Simulation summary

Within transition-state theory on optB88-vdW//r2SCAN+rVV10, the reaction [C4H9O3P]H* + MoO2Cl2 → [C4H9O3P]MoO2Cl* + HCl at a full inhibitor layer of butylphosphonic acid (bound by BuPO3H2 + OH* → PC4H10O3* + H2O; 3.4 per nm²) on amorphous SiO2 with 4.1 OH per nm² (1.45 nm² cell, gas at 10 Pa) (remark: not checked against measurements; one patch of a glass that a learned potential made; the slab has a lower form; with estimated vibrations) is found to have an Arrhenius activation energy at 400 °C, relative to the adsorbed state of 0.44 eV, a common logarithm of the forward reaction rate coefficient (per second, from the adsorbed state) at 400 °C of 9.9 and a lg of the reactive collision probability at the surface at 400 °C of -1.4.
the CH3O-covered Si-terminated HfSi(210) surface (cell axes b < c < a) (slab cell with a surface area of 1.07 nm²) was studied in r2SCAN+rVV10//rev-vdW-DF2 (remark: not checked against measurements; the surface itself rearranges; at best metastable in rev-vdW-DF2; may be far too high, as forms that rebuild the surface were set aside), where its mean energy of formation per adspecies at a surface density of 12.2 nm⁻², relative to CH4(g), H2O(g) and H2(g) equals 0.57 eV.
An O atom (neighbours Ga at 1.82 Å (which has 4 O), Zn at 1.92 Å (4 O), In at 2.06 Å (6 O); 2.37 Å from the defect) at interstitial H (charge 0; as H on metal; nearest metals Zn at 1.7 Å, Ga at 2.4 Å, Zn at 2.5 Å, Ga at 2.8 Å and In at 3.0 Å) in amorphous InGaZnO4 (cooled at 270 K/ps) was studied in r²SCAN (remark: a learned potential made the glass; the structure isn't a minimum in HSE06; this form is never the stable one in HSE06), where its contact hyperfine parameter for O-17 equals -33.4 MHz, its oxygen-17 principal hyperfine parameter A of smallest magnitude equals -6.7 MHz, its intermediate-magnitude principal value of the ¹⁷O hyperfine tensor equals -6.8 MHz and its largest-magnitude principal value of the ¹⁷O hyperfine tensor equals -86.6 MHz.
an isolated neutral B–Si atom pair (pair energy minus the sum of the isolated-atom energies, lowest state found) was studied in scalar-relativistic CCSD(T) (remark: not checked against measurements), where its potential energy of interaction with the atoms 0.7 Å apart equals 78.78 eV, its potential energy of interaction with the atoms 0.8 Å apart equals 51.69 eV, its potential energy of interaction with the atoms 0.9 Å apart equals 34.82 eV, its potential energy of interaction with the atoms 1 Å apart equals 23.28 eV, its potential energy of interaction with the atoms 1.1 Å apart equals 15.01 eV and its potential energy of interaction with the atoms 1.2 Å apart equals 9.058 eV.